{"compound": "rhombohedral ordered Ga1.5Al0.5O3", "space_group": "R3", "system": "ε_biax = +2% in the (0001) plane", "method": "DFT-PBE", "strain normal to the (0001) plane [%]": -1.272}
{"compound": "NbMoN2", "space_group": "P-3m1", "method": "DFT-r2SCAN", "density of states within about 0.2 eV of the Fermi level [states/eV per atom]": 0.395, "mean Fermi velocity [10⁵ m/s]": 6.091}
{"compound": "Ga3Al3PAs5", "space_group": "P3m1", "method": "DFT-PBE", "mean electron effective mass [electron masses]": 0.08}
{"compound": "MgZnCl4", "space_group": "C2/m", "method": "PBE+D3(BJ)", "mean electron effective mass [electron masses]": 0.47}
{"compound": "trigonal In2Ge2O5", "space_group": "P-3m1", "system": "lattice fixed to that of Lu2Ge2O5", "method": "HSE06@PBE", "calculated smallest direct gap [eV]": 1.337}
{"compound": "monoclinic TaPtS4", "space_group": "P2/m", "method": "PBE+D3(BJ)", "volume [Å³ per atom]": 19.1}
{"compound": "zinc-blende Si0.5Ge0.5", "method": "DFT-PBEsol", "transverse speed of sound in a polycrystal [km/s]": 3.801, "elastic Debye temperature [K]": 450.6}
{"compound": "tetragonal Fe2CoNi", "space_group": "P4/mmm", "method": "MACE-MPA-0 (machine-learned potential)", "lowest optical phonon at the zone centre (negative if imaginary) [cm⁻¹]": 112.5}
{"compound": "monoclinic CuZnO2", "space_group": "Cm", "method": "DFT-PBE", "remark": "doubtful", "net magnetic moment [μB per atom]": 0.14}
{"compound": "K2PbCdCl6", "space_group": "P4/mmm", "method": "DFT-PBEsol", "lowest optical phonon at the zone centre (negative if imaginary) [cm⁻¹]": -62.96}
{"compound": "In2GaAlSe6", "system": "sheet", "method": "DFT-PBEsol", "ionization potential [eV]": 5.41}
{"compound": "InSc2AlO6", "space_group": "R3", "system": "+1.5% biaxial strain in the (0001) plane, other dimensions held", "method": "DFT-PBE", "mean electron effective mass [electron masses]": 0.48}